Sn4SSe7 in No. 8, two-dimensional structure, 2-layer-thick film
functional: SCAN
remark: doubtful
IP: 6.3 eV

CsPb2F5(100) in No. 139, slab thickness = 9.4 Å
functional: r2SCAN meta-GGA
remark: doubtful: the cells may differ in a second way, such as a distortion that only some of them made, so their differences needn't come from the stated change
IP: 5.9 eV

Mg2Sn2GeO8(100) in No. 12, slab thickness = 5.0 Å
functional: HISS
IP: 8.9 eV

In4GaP5 in I-4, (100) surface, 13.7 Å film
functional: r²SCAN+D3(BJ)-ATM
IP: 4.7 eV

CsBr2(110) in No. 139, slab thickness = 13.8 Å
functional: DFT-LDA
IP: 5.9 eV

CdZn4Se4Te(11-20) in No. 160, slab thickness = 8.2 Å
functional: HISS+SOC
IP: 6.1 eV

barium zinc oxide(010) in No. 33, slab thickness = 3.7 Å
functional: r2SCAN meta-GGA
IP: 3.7 eV

indium monophosphide, (100)-oriented film, thickness ≈ 14 Å, As substituted for the outermost P
functional: HSE06 hybrid DFT
IP: 5.3 eV

Cs2SeCl6 in Fm-3m, (110) surface, 14.5 Å film
functional: HSE12s
IP: 7.3 eV

Ba2Zn2O2SeTe(11-20) in No. 156, slab thickness = 6.3 Å
functional: r2SCAN meta-GGA
IP: 4.5 eV

In5GaSe3S3 in No. 8, two-dimensional structure, 2-layer-thick film
functional: rev-vdW-DF2
IP: 5.9 eV

Li9BiSb2(001) in No. 71, slab thickness = 20.8 Å
functional: HSE06 hybrid DFT
IP: 4.0 eV

bismuth pyrotitanate(110) in No. 12, slab thickness = 16.7 Å
functional: HSE06 hybrid DFT
IP: 6.9 eV

MgY2F8 in C2/m, (001) surface, 12.9 Å film
functional: mBEEF
IP: 8.6 eV

Ga3Al2PAs4(010) in No. 8, slab thickness = 6.0 Å
functional: WC
IP: 5.2 eV

LuAgTe2 in P-3m1, (11-20) surface, 10.6 Å film
functional: HLE17
remark: doubtful: the run may have ended in a false, metastable or unconverged electronic or spin state
IP: 6.3 eV

Na6OTe2(10-10) in No. 164, slab thickness = 11.8 Å
functional: GGA-PBEsol
IP: 4.5 eV

B5As3Sb2(100) in No. 5, slab thickness = 15.7 Å
functional: HISS
IP: 6.0 eV

NaBH4 in P42/nmc, (001) surface, 11.6 Å film
functional: HSE06 hybrid DFT
IP: 7.7 eV

calcia(10-10) in No. 194, slab thickness = 10.3 Å
functional: GGA-PBEsol
IP: 4.0 eV

Ge2Si3(110) in No. 15, H-terminated 9.4 Å slab
functional: r2SCAN meta-GGA
IP: 4.9 eV

potassium lanthanum sulfide(11-20) in No. 166, slab thickness = 6.4 Å
functional: r²SCAN+D3(BJ)-ATM
IP: 4.3 eV

PbAt2 in No. 166, two-dimensional structure, 2-layer-thick film
functional: HLE17
IP: 7.2 eV

Ni2SeS3, Te substituting for Se in a sheet, 1 in 6
functional: HISS
remark: doubtful
IP: 5.9 eV

InAl2AsSb2(010) in No. 44, slab thickness = 6.5 Å
functional: GGA-PBEsol
IP: 5.1 eV

MgAcReO6(11-20) in No. 149, slab thickness = 7.9 Å
functional: TASK
IP: 6.4 eV

zinc aluminum selenide(101) in No. 121, slab thickness = 14.6 Å
functional: GGA-PBEsol
IP: 6.0 eV

Rb2TeAt6(101) in No. 87, slab thickness = 6.7 Å
functional: GGA-PBEsol
IP: 5.3 eV

Sr2ScO3F(100) in No. 129, slab thickness = 10.1 Å
functional: r2SCAN meta-GGA
IP: 4.1 eV

SrSnS2 in Pmn21, (100) surface, 8.3 Å film
functional: HLE17
IP: 5.5 eV

TlInF3(010) in No. 12, slab thickness = 8.7 Å
functional: r2SCAN meta-GGA
IP: 5.7 eV

BaSrAgBi(110) in No. 216, slab thickness = 11.5 Å
functional: DFT-LDA
IP: 3.2 eV